formula, symmetry, system, functional, remark, result
SrBaO2, P4/mmm, -, HISS, -, incompressibility 88 GPa
C10H8BrN3O2, P21/m, +2% biaxial strain in the (001) plane, evGW@r²SCAN, -, calculated electronic band gap 5.83 eV
C5H4N2O2, P2_1/m, under uniaxial strain of -1% in the [010] direction, DD-RSH-CAM, -, calculated electronic band gap 6.56 eV
CoFe3Ta2, P6_3/mmc, -, r²SCAN, -, net spin moment 1.04 μ_B/atom
MnGe3SSe3, Cm, -, PET-OMat-S (machine-learned potential), not the ground state, frequency of the lowest Γ-point optical mode (negative values denote imaginary frequencies) 53.91 cm^-1
Os2YGeP, I4mm, -, HISS, -, "near-Fermi-level density of states (DOS, window half-width ≈ 0.2 eV) 0.270 states/eV per atom"
ScSr2O3F, P4/nmm, -, PBEsol, -, incompressibility 104 GPa
Fe2CaSi2, I4/mmm, under uniaxial strain of -1% in the [001] direction, HSE06, -, calculated electronic band gap 0.00 eV
Fe7Pt2Ni5, P4/mmm, -, PBEsol, -, net spin moment 1.60 μ_B/atom
AlInCaF6, P312, -, PBEsol, -, directionally averaged hole effective mass (harmonic mean) 1.589 m_e; Voigt–Reuss–Hill shear modulus 10.36 GPa; modulus of elasticity (Hill average) 28.23 GPa; C11 74.07 GPa; C12 53.30 GPa
Pt2VTa5, P-4m2, -, r²SCAN, -, formation energy per atom -0.45 eV per atom
Mg2Sr2SiGe, P4mm, -, r²SCAN, -, "near-Fermi-level density of states (DOS, window half-width ≈ 0.4 eV) 0.081 states/eV per atom"
SO2, Aea2, -, LDA+SOC, -, directionally averaged hole effective mass (harmonic mean) 1.775 m_e
IrOs2, C2/m, -, LDA, -, "near-Fermi-level density of states (DOS, window half-width ≈ 0.2 eV) 0.780 states/eV per atom"
Ni2PtPd5Co4, P1, "35% unlike-species pairs, P1 ordering", PBEsol, -, calculated electronic band gap 0.00 eV
Ga4Cu2VZr, P4mm, under uniaxial strain of +1.5% in the [100] direction, r²SCAN, -, "near-Fermi-level density of states (DOS, window half-width ≈ 0.2 eV) 0.506 states/eV per atom; energy difference ΔE with respect to the unstrained lattice 1.603 meV atom⁻¹; axial stress under uniaxial loading (tensile positive) 2.258 GPa"